First-principles data

Compound & System & Theory & Remark & Mean energy of segregation per solute atom from its most stable position in bulk CoSi$_2$ (negative if exothermic) [eV] \\
\hline
H at the asymmetric 61.9° grain boundary (1 -5 5)/(-7 -1 1) (Σ17) in fluorite CoSi2 & most stable arrangement found, 3.96 solute atoms per nm² & RPBE & not checked against measurements; may depend on the cell's size & -0.58 \\